We ran r2SCAN meta-GGA on CaRh2In [P4/mmm] and found that its EFG tensor eigenvalue V_zz for In is 5.54 ×10²¹ V/m², its EFG asymmetry parameter η at the In site is 0.00, its absolute value of eQV_zz/h at the indium nucleus is 103 MHz and its highest NQR transition frequency for In is 17.2 MHz.

When KNa2CuH4 [No. 82] is calculated with r2SCAN + spin-orbit coupling, the energy separation of the spin-split valence bands is 2 meV and the spin-orbit-induced spin splitting in the conduction band is 0.00 meV.

We ran r2SCAN meta-GGA on La3Cu4Ga7 [No. 12] and found that its atomic volume is 18.9 Å³/atom.

When YNb3S6 [No. 193] is calculated with r2SCAN meta-GGA, the energy spacing of the two uppermost valence bands is 0.17 eV.